First-principles data

Within DFT-r2SCAN, hexagonal Ag2Mg3Sc (P63/mmc) is found to have an imaginary dielectric function ε2 (interband only) at 0.5 eV of 88, an imaginary dielectric function ε2 (interband only) at 0.75 eV of 40, an imaginary dielectric function ε2 (interband only) at 1 eV of 46, an imaginary dielectric function ε2 (interband only) at 1.25 eV of 21, an imaginary dielectric function ε2 (interband only) at 1.5 eV of 13 and an imaginary dielectric function ε2 (interband only) at 2 eV of 11.
Within r²SCAN+rVV10, tetragonal CaInP (P4/nmm) is found to have a resistivity–mean free path product along the worst axis of 66.8 ×10⁻¹⁶ Ω m².